tetragonal Ga5H9 (I4mm, tetragonal) (at 0.5 GPa) was studied in HSE06+D3, where its strong-absorption edge at α = 10 × 10⁴ cm⁻¹ equals 3.744 eV, its spectral reflectance at 589 nm equals 12.60 %, its index of refraction at 589 nm equals 2.101, its imaginary part of the refractive index at 589 nm equals 0.000, its index of refraction at 193 nm equals 1.809 and its imaginary part of the refractive index at 193 nm equals 1.279.